Simulation summary

LAK run on V_O in TiN(001)/m-ZrO2(010)/TiN(001) with 5.5 additional O/nm², in the m-ZrO2 dielectric, 9.3 Å from the terminating plane of the electrode at interface 1, first shell of 3 Zr, density per area 9.2×10¹³ cm⁻² (remark: one site in one model; a lone defect's would differ; not checked against measurements) finished: formation energy at the metal gate Fermi level, chemical potential from O2 molecules = 5.97 eV, E(O in the electrode on an inner N site, that N displaced towards or into the interface) − E(O at this site) = 5.28 eV, O scavenging energy, site to pre-existing electrode N vacancy (negative if favorable) = 1.25 eV, interface segregation energy of O from this site, nearer interface (negative if favourable) = 4.11 eV
LAK run on Si replacing Hf in the Pt(111)/m-HfO2(010)/Pt(111) MIM stack, in the m-HfO2 dielectric, 3.2 Å from the terminating plane of the electrode at interface 1, first shell of 7 O, density per area 9.4×10¹³ cm⁻² (remark: one site in one model; the defect moves or rebonds away from this site; run without spin; not checked against measurements) finished: formation energy at the electrode Fermi level, referenced to Si and hcp Hf = 2.60 eV
r²SCAN run on O vacancy in an Mo(110)/monoclinic HfO2(010)/Mo(110) stack with 5.6 more O per nm², in the m-HfO2 dielectric, 7.3 Å from the terminating plane of the electrode at interface 1, first shell of 3 Hf, density per area 9.4×10¹³ cm⁻² (remark: one site in one model; not checked against measurements) finished: formation energy at the metal gate Fermi level, chemical potential from O2 molecules = 6.77 eV, E_scav(O), this site → interstitial in the electrode interior (negative = exothermic) = 5.91 eV, interface segregation energy of O from this site, nearer interface (negative if favourable) = 2.87 eV
HSE06 run on O on C's site in a stack of monoclinic HfO2(001) between TaC(001) electrodes, 4.4 Å inside the electrode from interface 1, at a site bonded to 6 Ta, 7.5×10¹³ per cm² (remark: one site in one model; not checked against measurements) finished: formation energy at the electrode's Fermi level (against O2 molecules and graphite) = -2.33 eV
HSE06 run on H on O's site in a stack of amorphous HfO2 between TaN(001) electrodes with 4.8 more O per nm², 1.9 Å from the electrode's outer plane at interface 1, at a site bonded to 2 Hf + 1 Ta, 8.0×10¹³ per cm² (remark: one site in one model; the defect moves or rebonds away from this site; not checked against measurements) finished: formation energy at the metal gate Fermi level, chemical potentials from H2 and O2 molecules = 3.67 eV
HSE06 run on interstitial H in a stack of amorphous Al2O3 between Mo(110) electrodes with 6.2 more O per nm², embedded 3.3 Å in the electrode at interface 1, 8.9×10¹³ cm⁻² (remark: one site in one model; not checked against measurements) finished: formation energy at the metal gate Fermi level, chemical potential from H2 molecules = 0.35 eV
LAK run on H at O's lattice site in an m-HfO2(010) stack between TiN(001) electrodes, excess O 3.7 nm⁻², in the m-HfO2 dielectric, 10.0 Å from the terminating plane of the electrode at interface 1, first shell of 3 Hf, density per area 9.4×10¹³ cm⁻² (remark: one site in one model; includes a wider rearrangement of the stack; not checked against measurements) finished: formation energy at the metal gate Fermi level, chemical potentials from H2 and O2 molecules = 4.76 eV
LAK run on F_O in the Ti3AlC(001)/a-HfO2/Ti3AlC(001) stack, distance to the outermost electrode plane 1.8 Å, interface 1, neighbours: 1 Al, 2 Hf, sheet density 7.2×10¹³ cm⁻² (remark: one site in one model; includes a wider rearrangement of the stack; far spins add noise; not checked against measurements) finished: formation energy at the metal gate Fermi level, chemical potentials from F2 and O2 molecules = 0.68 eV
HSE06 run on Mg on Si's site in a stack of amorphous SiO2 between Mo(110) electrodes with 1.8 more O per nm², 3.2 Å from the electrode's outer plane at interface 1, in the amorphous SiO2, at a site bonded to 4 O, 8.9×10¹³ per cm² (remark: one site in one model; includes another atom's leaving its site; includes a wider rearrangement of the stack; a hybrid's energy for a metal is a doubtful reference; not checked against measurements) finished: formation energy at the electrode's Fermi level (against hcp Mg and Si) = -2.32 eV
PBEsol run on C on O's site in a stack of orthorhombic Hf0.5Zr0.5O2 between W(001) electrodes with 6.0 more O per nm², in the interfacial atomic layer of the electrode at interface 1, 1 W and 2 Zr nearest neighbours, areal density 7.5×10¹³ cm⁻² (remark: one site in one model; the defect moves or rebonds away from this site; not checked against measurements) finished: E^f(E_F = E_F,electrode) with atomic chemical potentials μ from graphite and molecular O2 = 3.99 eV
LAK run on oxygen vacancy in an orthorhombic Hf0.5Zr0.5O2 capacitor with TiN(111) electrodes and 5.6 additional oxygen atoms per nm², in orthorhombic Hf0.5Zr0.5O2, 3.8 Å from the outermost electrode plane at interface 2, site coordinated by 1 Hf and 2 Zr, 6.3×10¹³ cm⁻² (remark: one site in one model; not checked against measurements) finished: formation energy at the metal gate Fermi level, chemical potential from O2 molecules = 5.96 eV, E_scav(O), this site → interstitial in the electrode interior (negative = exothermic) = 7.43 eV, O scavenging energy, site to pre-existing electrode N vacancy (negative if favorable) = 1.12 eV, interface segregation energy of O from this site, nearer interface (negative if favourable) = 2.23 eV
HSE06 run on F replacing O in the TaN(001) / a-SiO2 / TaN(001) stack with 4.0 O atoms per nm² in excess, distance to the outermost electrode plane 2.5 Å, interface 1, neighbours: 1 Si, 1 Ta, sheet density 8.0×10¹³ cm⁻² (remark: one site in one model; not checked against measurements) finished: formation energy at the metal gate Fermi level, chemical potentials from F2 and O2 molecules = 0.16 eV
HSE06 run on N replacing O in the W(110) / a-Al2O3 / W(110) stack with 6.2 O atoms per nm² in excess, distance to the outermost electrode plane 1.2 Å, interface 1, neighbours: 1 Al, 3 W, sheet density 8.8×10¹³ cm⁻² (remark: one site in one model; not checked against measurements) finished: formation energy at the metal gate Fermi level, chemical potentials from N2 and O2 molecules = 1.96 eV
HSE06 run on La on Hf's site in a stack of amorphous HfO2 and amorphous SiO2 between TiN(001) electrodes with 1.7 more O per nm², 11.2 Å from the electrode's outer plane at interface 2 (with the amorphous SiO2) and 0.3 Å from the boundary between the oxides, in the amorphous HfO2, at a site bonded to 6 O, 8.6×10¹³ per cm² (remark: one site in one model; includes a wider rearrangement of the stack; a hybrid's energy for a metal is a doubtful reference; not checked against measurements) finished: E^f(E_F = E_F,electrode) with μ_La from dhcp La and μ_Hf from hcp Hf = -1.59 eV
LAK run on interstitial H in a stack of amorphous SiO2 between Ru(0001) electrodes with 1.1 more O per nm², embedded 3.2 Å in the electrode at interface 2, 10.5×10¹³ cm⁻² (remark: one site in one model; not checked against measurements) finished: formation energy at the metal gate Fermi level, chemical potential from H2 molecules = 0.35 eV
r²SCAN run on F on O's site in a stack of amorphous HfO2 between W(110) electrodes, 2.1 Å from the electrode's outer plane at interface 1, at a site bonded to 1 Hf + 3 W, 8.8×10¹³ per cm² (remark: one site in one model; the defect moves or rebonds away from this site; not checked against measurements) finished: formation energy at the metal gate Fermi level, chemical potentials from F2 and O2 molecules = 0.15 eV
HSE06 run on interstitial F in a stack of amorphous SiO2 between TiN(001) electrodes with 1.7 extra O per nm², interface 1, 2.0 Å from the electrode's surface plane, 8.6×10¹³ /cm² (remark: one site in one model; not checked against measurements) finished: formation energy at the metal gate Fermi level, chemical potential from F2 molecules = -4.65 eV
LAK run on N_O substitutional defect in an Pt(111)/amorphous Al2O3/Pt(111) metal-insulator-metal stack, distance to the outermost electrode plane 1.1 Å, interface 1, neighbours: 2 Al, 1 Pt, sheet density 9.9×10¹³ cm⁻² (remark: one site in one model; the defect moves or rebonds away from this site; includes a wider rearrangement of the stack; run without spin; not checked against measurements) finished: formation energy at the metal gate Fermi level, chemical potentials from N2 and O2 molecules = 4.19 eV
r²SCAN run on TiN(001)/a-Al2O3/TiN(001) stack with an interstitial O, interface 1, 1.9 Å from the electrode's surface plane, 8.6×10¹³ /cm² (remark: one site in one model; the defect moves or rebonds away from this site; includes a wider rearrangement of the stack; not checked against measurements) finished: formation energy at the metal gate Fermi level, chemical potential from O2 molecules = -5.20 eV
PBEsol run on O-vacancy defect in a sandwich of Ru(0001), amorphous HfO2 and Ru(0001), distance to the outermost electrode plane 2.3 Å, interface 2, neighbours: 3 Hf, 1 Ru, sheet density 10.5×10¹³ cm⁻² (remark: one site in one model; the defect moves or rebonds away from this site; includes another atom's leaving its site; not checked against measurements) finished: formation energy at the metal gate Fermi level, chemical potential from O2 molecules = 3.81 eV, E_scav(O), this site → interstitial in the electrode interior (negative = exothermic) = 4.60 eV, interface segregation energy of O from this site, nearer interface (negative if favourable) = 0.61 eV
HSE06 run on La_Al substitutional defect in an Ru(0001)/amorphous Al2O3/Ru(0001) metal-insulator-metal stack, distance to the outermost electrode plane 2.8 Å, interface 1, neighbours: 3 O, 2 Ru, sheet density 10.5×10¹³ cm⁻² (remark: one site in one model; the defect moves or rebonds away from this site; includes another atom's leaving its site; run without spin; a hybrid's energy for a metal is a doubtful reference; not checked against measurements) finished: formation energy at the electrode's Fermi level (against double hcp La and fcc Al) = -0.52 eV
r²SCAN run on N replacing O in the TiN(001) / a-Ta2O5 / TiN(001) stack with 5.2 O atoms per nm² in excess, site in the amorphous Ta2O5 film with 2 Ta bonds, 9.9 Å from the electrode's outermost plane at interface 1, 8.6×10¹³ cm⁻² (remark: one site in one model; not checked against measurements) finished: formation energy at the metal gate Fermi level, chemical potentials from N2 and O2 molecules = 3.94 eV